Simulation summary

Formula & Case & Theory & Remark & Result \\
\hline
amorphous InGaZnO4 of low density (4.75 g/cm³) & hydroxyl's O at interstitial H (charge +1) & r²SCAN with half a core hole & such values missed their lab check; a learned potential made the glass; some sites aren't minima in HSE06; some sites include a lasting rearrangement of the glass & O K-edge XAS center-of-mass shift vs. the same atom with no defect (avg. of 33 sites) 1.39 eV; ΔE$_{centroid}$ (O K-edge XAS, same atom with defect minus without, min over 33 sites) 1.00 eV; first-moment (centroid) shift ΔE of the O K-edge absorption versus the same atom in the defect-free host, highest of 33 sites 2.06 eV; 1σ scatter of the O K-edge XAS center-of-gravity shift over 33 sites 0.23 eV; defect-induced shift of the O K-edge XANES centroid for the same atom (mean of the 4 sites with 1 Ga + 1 Zn coordination) 1.30 eV; averaged shift in the mean absorption energy of the O K edge relative to the same atom without the defect, 4 sites bonded to 2 In 1.53 eV \\
a-InGaZnO (In:Ga:Zn = 3:2:1) & O atom (of those within 4 Å) whose 1s level changes most at an O vacancy (charge +2) & r²SCAN with half a core hole & such values missed their lab check; a learned potential made the glass; some sites aren't minima in HSE06; some sites include a lasting rearrangement of the glass & averaged shift in the mean absorption energy of the O K edge relative to the same atom without the defect, 3 sites bonded to 3 In -0.21 eV; defect-induced shift of the O K-edge XANES centroid for the same atom (mean of the 4 sites with 3 In + 1 Ga coordination) 0.09 eV; averaged shift in the mean absorption energy of the O K edge relative to the same atom without the defect, 3 sites bonded to 4 In -0.01 eV; defect-induced shift of the O K-edge XANES centroid for the same atom (mean of the 3 sites with 1 In + 2 Ga coordination) -0.31 eV; O K-edge XAS centroid shift versus the same atom in the defect-free cell, averaged over 5 sites with 1 In, 1 Ga and 1 Zn neighbours -0.09 eV; O K-edge XAS centroid shift versus the same atom in the defect-free cell, averaged over 3 sites with 1 In, 1 Ga and 2 Zn neighbours -0.29 eV \\